* Pd2BaP4 (I4/mmm): r2SCAN theoretical bandgap 0.00 eV
* NixMg1−xTa2O6 (x = 0.25) (P42/mnm), randomly substituted solid solution: HSE06 theoretical bandgap 4.43 eV
* Te1−xSx (x = 0.067) (P3121), randomly substituted solid solution: HSE06 theoretical bandgap 0.69 eV
* ZnSnxSi1−xAs2 (x = 0.75) (I-42d), randomly substituted solid solution: HSE06 theoretical bandgap 1.04 eV
* Hf0.625Ti0.375O2 (P21/c), random alloy: HSE06 theoretical bandgap 4.28 eV
* CdS0.25Se0.75 (P63mc), random alloy: HSE06 theoretical bandgap 1.71 eV
* HfScN2 (P4/mmm): r2SCAN theoretical bandgap 0.00 eV
* (VxGa1−x)2O3 (x = 0.75) (C2/c), randomly substituted solid solution: HSE06 theoretical bandgap 2.35 eV
* Mo(Te1−xOx)2 (x = 0.0665) (P63/mmc), randomly substituted solid solution: HSE06 (remark: The cell didn't keep the structure that is given, since its atoms moved up to 0.9 Å from their sites, so its values are those of a distorted form) theoretical bandgap 1.21 eV
* Sc2Te1.125Se1.875 (Fddd), randomly substituted solid solution: HSE06 theoretical bandgap 0.98 eV
* IrSr3Ba (Cmc21): r²SCAN+rVV10 theoretical bandgap 0.00 eV
* In2Si0.5Ge1.5O7 (C2/m), randomly substituted solid solution: HSE06 theoretical bandgap 4.05 eV